Within r2SCAN+rVV10, tetragonal BaScPb (I4/mmm, no. 139) (face: (0 0 1)) is found to have a surface energy weighted by Wulff facet area fractions of 0.60 J/m², a fraction of the Wulff shape covered by the predominant {hkl} family of 50 %, an equilibrium morphology flatness of 2.39, an elongation of the equilibrium crystal habit of 1, a sphericity (Wulff construction) of 0.80 and an E_f of a 5 nm nanoparticle of -0.417 eV/atom. Within r2SCAN meta-GGA, RbNdTi2O6 (P4/mmm) is found to have a surface energy weighted by Wulff facet area fractions of 0.52 J/m², a fraction of the Wulff shape covered by the predominant {hkl} family of 41 %, an equilibrium morphology flatness of 2.35, an elongation of the equilibrium crystal habit of 1, a sphericity (Wulff construction) of 0.81 and an E_f of a 5 nm nanoparticle of -3.181 eV/atom. Within r2SCAN meta-GGA, tetragonal InSnO3F (P42/m, no. 84) is found to have a surface energy weighted by Wulff facet area fractions of 0.46 J/m², a fraction of the Wulff shape covered by the predominant {hkl} family of 79 %, an equilibrium morphology flatness of 1, an elongation of the equilibrium crystal habit of 2.65, a sphericity (Wulff construction) of 0.77 and an E_f of a 5 nm nanoparticle of -1.829 eV/atom. rhombohedral calcium monouranate was studied in r2SCAN meta-GGA, where its surface energy weighted by Wulff facet area fractions equals 0.75 J/m², its fraction of the Wulff shape covered by the predominant {hkl} family equals 97 %, its equilibrium morphology flatness equals 1, its elongation of the equilibrium crystal habit equals 1.74, its sphericity (Wulff construction) equals 0.78 and its E_f of a 5 nm nanoparticle equals -3.387 eV/atom.